MgSc2Ga2 (space group P4/mbm), Al substituting for Mg, 1 in 6; DFT (PBEsol); ΔE_sub: -0.36 eV
Pa (space group Fm-3m), Hf_Pa defect, 1 out of 27; DFT (r2SCAN); ΔE_sub: 0.22 eV
NiPtIr₂Si₄ (space group Pm), Al_Si defect (site 2 of 4), 1 out of 16; vdW-DF2 (remark: doubtful: it includes the strain energy of another functional's geometry); ΔE_sub: -0.77 eV
ordered MgTe₀.₂₅Se₀.₇₅ (space group P-43m), Cl_Se defect, 1 out of 12; TPSS (remark: doubtful: it includes the strain energy of another functional's geometry); ΔE_sub: 1.22 eV
InGaSe2 (space group P-6m2), Cd substituting for Ga, 1 in 8; PBE+D3; ΔE_sub: 0.63 eV
wurtzite AlP (space group P6₃mc), Sb_P defect, 1 out of 18; DFT (r2SCAN) (remark: doubtful: it includes the strain energy of another functional's geometry); ΔE_sub: 1.52 eV
ordered AlP₀.₅As₀.₅ (space group P3m1), Hg_Al defect (next to 3 As and 1 P), 1 out of 18; DFT (PBEsol); ΔE_sub: 1.95 eV
ordered Cd₀.₂₅Zn₀.₇₅O (space group Pm), Cu_Zn defect (site 1 of 3), 1 out of 12; DFT (r2SCAN); ΔE_sub: 2.48 eV
ZnCd3O4 (space group P-43m), Al substituting for Zn, 1 in 4; DFT (r2SCAN) (remark: doubtful); ΔE_sub: -4.35 eV
AgCd2CCl (space group Pm), Ni substituting for Ag, 1 in 6; DFT (LDA) (remark: doubtful: it includes the strain energy of another functional's geometry); ΔE_sub: 0.13 eV
SnSb₂Se₂Te₂ (space group R3m), Al_Sn defect, 1 out of 4; DFT (r2SCAN) (remark: doubtful: it includes the strain energy of another functional's geometry); ΔE_sub: -0.09 eV
ZnSiSb₂ (space group R3m), Ge_Si defect, 1 out of 13; DFT (PBE) (remark: doubtful: it includes the strain energy of another functional's geometry); ΔE_sub: -0.29 eV
Zr₃GeO₈ (space group I-42m), Y_Zr defect (8-fold site), 1 out of 6; DFT (PBE) (remark: doubtful: it includes the strain energy of another functional's geometry); ΔE_sub: 1.93 eV
cubic SrTiO3 (space group Pm-3m), La substituting for Sr, 1 in 8; optB86b-vdW (remark: doubtful: it includes the strain energy of another functional's geometry); ΔE_sub: -1.14 eV
CdPbSeTe (space group R3m), Sb_Te defect, 1 out of 7; DFT (PBE); ΔE_sub: 1.24 eV
ZrTi2N3 (space group P-3m1), Sn substituting for Ti, 1 in 8; PET-OMat-S (machine-learned potential); ΔE_sub: 6.41 eV
CoFeLa₂Si₂ (space group P-4m2), Au_Co defect, 1 out of 4; DFT (PBEsol); ΔE_sub: 0.75 eV
Ti₂CN (space group R-3m), O_C defect, 1 out of 7; DFT (LDA); ΔE_sub: -4.43 eV
Nb₂TaTiC₂ (space group P3m1), Hf_Ta defect, 1 out of 4; DFT (PBE) (remark: doubtful: it includes the strain energy of another functional's geometry); ΔE_sub: 0.02 eV
delta-Al₃Pd₂, Cd_Al defect (6-fold site), 1 out of 18; rSCAN (remark: doubtful: it includes the strain energy of another functional's geometry); ΔE_sub: 1.34 eV
ordered Si₀.₅Ge₀.₅ (space group R-3m), O_Ge defect, 1 out of 14; DFT (PBEsol) (remark: doubtful); ΔE_sub: -1.08 eV
SnSi5Ge6 (space group Pm), Ga substituting for Si (site 4 of 5), 1 in 10; MACE-MPA-0 (machine-learned potential); ΔE_sub: 0.04 eV
Al₃NiPtCo (space group C2/m), Pd_Pt defect, 1 out of 4; DFT (PBE); ΔE_sub: 0.26 eV
ordered ReS₁.₅Se₀.₅ (space group Pm), Cl_Se defect, 1 out of 4; PBE+D3(BJ); ΔE_sub: 0.59 eV
ordered Ba₀.₅Sr₀.₅TiO₃ (space group P4mm), In_Ti defect (site 1 of 2), 1 out of 8; DFT (PBEsol); ΔE_sub: 6.82 eV
delta-MoN (space group P6₃mc), Nb_Mo defect (site 1 of 2), 1 out of 16; DFT (r2SCAN) (remark: doubtful: it includes the strain energy of another functional's geometry); ΔE_sub: -1.25 eV
G-phase Al₁₂Mn, Ge_Al defect, 1 out of 24; PET-OMat-S (machine-learned potential); ΔE_sub: 0.39 eV
ordered Ge₀.₇Si₀.₃ (space group Cm), P_Si defect (next to 3 Ge and 1 Si), 1 out of 9; DFT (PBE) (remark: doubtful: it includes the strain energy of another functional's geometry); ΔE_sub: 0.46 eV
rhombohedral perovskite CsGeBr₃, Al_Ge defect, 1 out of 7; DFT (LDA) (remark: doubtful: it includes the strain energy of another functional's geometry); ΔE_sub: -0.70 eV
Ta₅Si₃ (space group Fmmm), Ga_Si defect (10-fold site), 1 out of 12; SevenNet-0 (machine-learned potential); ΔE_sub: 0.77 eV
ordered Ga₀.₂₅Al₀.₇₅N (space group P3m1), Fe_Ga defect, 1 out of 4; revPBE (remark: doubtful: it includes the strain energy of another functional's geometry); ΔE_sub: 1.70 eV
SnGeSi (space group P3m1), Bi_Ge defect (next to 3 Ge and 1 Sn), 1 out of 8; DFT (PBEsol); ΔE_sub: 0.73 eV